According to rev-vdW-DF2, dissociation of adsorbed MoOCl$_3$ into MoCl$_3$* and O* on Si-terminated Mo$_5$Si$_3$(110) (remark: this method missed its lab check; a bond is so stretched that an adsorbate may be little more than its pieces; the barrier may be far too high, as the path may not begin at the reactant's lowest pose) has a forward activation barrier from the adsorbed reactant of 0.69 eV.
At the optB88-vdW//rev-vdW-DF2 level, the surface reaction CH$_3$OH_ads → CH$_3$O_ads + H_ads on Rh(111) with 11.9 × 10¹⁴ cm⁻² of preadsorbed O (in-plane cell area 1.01 nm²) (remark: the same calculation in rev-vdW-DF2 missed its lab check on clean surfaces' barriers) shows a forward activation barrier from the adsorbed reactant of 1.53 eV, a reverse activation barrier from the separately adsorbed products of 0.31 eV, a TS energy vs. gas-phase reactant of 0.63 eV and a change in apparent activation energy relative to the clean surface, both measured from the gas phase of 0.49 eV.
At the rev-vdW-DF2 level, the reaction Ru(acac)2(CO)2* → Ru(acac)2(CO)* + CO* on Al/Ru-terminated RuAl(110) (acac: acetylacetonate) (remark: this method missed its lab check) shows a forward activation barrier from the adsorbed reactant of 0.45 eV and a TS energy vs. gas-phase reactant of -2.66 eV.
At the optB88-vdW//rev-vdW-DF2 level, the reaction Si2Cl6* → SiCl2SiCl3* + Cl* on Si-terminated PtSi(011) (axes b < a < c) precovered with 3.8 PF3 per nm² (in-plane cell area 1.58 nm²) (remark: the same calculation in rev-vdW-DF2 missed its lab check on clean surfaces' barriers; the layer has a lower arrangement that the search missed; the surface itself rearranges; DFT didn't follow the whole path) shows a forward activation barrier from the adsorbed reactant of 0.71 eV and a TS energy vs. gas-phase reactant of 0.00 eV.
According to optB88-vdW//rev-vdW-DF2, the reaction Ir(MeCp)(cod)* → Ir(cod)* + (MeCp)* on Ir(111) precovered with 5.6 NH per nm² (1.61 nm² cell, cod: 1,5-cyclooctadiene) (remark: the same calculation in rev-vdW-DF2 missed its lab check on clean surfaces' barriers; the layer has a lower arrangement that the search missed; the search may have missed a lower arrangement of the layer; DFT didn't follow the whole path) has a forward activation barrier from the adsorbed reactant of 1.88 eV and a TS energy vs. gas-phase reactant of 0.58 eV.
At the optB88-vdW//rev-vdW-DF2 level, the reaction Al(EtCp)I2* → Al(EtCp)I* + I* on Al/Ir-terminated IrAl(110) (remark: the same calculation in rev-vdW-DF2 missed its lab check; an adsorbate's ring lies on the surface, and has nearly left its metal; DFT didn't follow the whole path) shows a forward activation barrier from the adsorbed reactant of 0.05 eV.
At the RPBE//rev-vdW-DF2 level, the reaction Hf(NH2)CpCl2* → Hf(NH2)CpCl* + Cl* on Hf/N-terminated HfN(100) shows a forward activation barrier from the adsorbed reactant of 0.29 eV.
According to r²SCAN+rVV10//rev-vdW-DF2, the step SiH$_3$CH$_3$* → SiH$_2$CH$_3$* + H* on Cl-precovered CsCl-type RuSi(110) (Ru/Si termination, 7.2 Cl nm⁻²) (in-plane cell area 0.97 nm²) (remark: the same calculation in rev-vdW-DF2 missed its lab check on clean surfaces' barriers; the layer rearranges into a higher form than its reference, and a lower one may exist; the surface itself rearranges) has a forward activation barrier from the adsorbed reactant of 0.65 eV.